MgZr₂Rh (P4mm, #99), +1% [110] uniaxial strain by PET-OMAD-S (machine-learned potential) → atomic volume 19.2 A^3/atom
CaTaO₃ (P4/mbm, #127) by PBEsol → E_form -2.93 eV atom⁻¹
InAsO4 (I-4) by TASK → electron effective mass m* 0.60 m_e
Rh₃In (I4/mmm, #139), lattice parameters set to Pd₃In values by PBEsol → in-plane ρλ product 17.81 10⁻¹⁶ Ω m², ρλ product along [001] 25.46 10⁻¹⁶ Ω m²
BaInAlTe4 (P4/nbm) by PET-MAD-S 1.6 (machine-learned potential) → Hill shear modulus 12.20 GPa, aggregate Young's modulus Y (VRH) 30.90 GPa, elastic modulus C11 34.88 GPa, elastic modulus C12 14.82 GPa, elastic modulus C13 12.42 GPa, elastic modulus C33 50.93 GPa
rock-salt yttrium nitride (Fm3̄m, #225), +3% [001] uniaxial strain by optB88-vdW → lowest optical-branch frequency at the BZ center (negative for an imaginary mode) -63.14 cm-1
LuNi₂Si₂ (I4/mmm, #139), -1% [100] uniaxial strain by SOGGA → atomic volume 13.9 A^3/atom
CaSnTeO₆ (P312, #149) by r²SCAN → directional harmonic mean hole mass ⟨1/mh*⟩⁻¹ 3.556 m_e